## rutile GeO₂ [P4₂/mnm], complex formed by As incorporated on the Ge sublattice and N incorporated on the O sublattice, charge +1, spin 1/2, about Cs symmetry, nucleus: O with 3 Ge at 1.87 to 1.91 Å, 2.69 Å from the atom with the most spin, mean of 2 alike
HSE06 results
net p spin on the atom (in its PAW sphere): 0.014 electrons

## monoclinic HfO2 [P21/c], Sn on Hf's site next to interstitial Li, charge 0, spin 1/2, about C1 symmetry, nucleus: O with 2 Hf at 2.03 to 2.12 Å, 1 Sn at 2.18 Å and 1 Li at 2.21 Å, 2.18 Å from the atom with the most spin
HSE06 results
remark: this charge is never the stable one
net p spin on the atom (in its PAW sphere): 0.057 electrons

## GaN, complex formed by Fe incorporated on the Ga sublattice and Ge incorporated on the Ga sublattice, charge +1, spin 5/2, about Cs symmetry, nucleus: N with 3 Ga at 1.94 to 1.95 Å and 1 Fe at 1.95 Å, 1.95 Å from the atom with the most spin, mean of 2 alike
HSE06 results
net p spin on the atom (in its PAW sphere): 0.107 electrons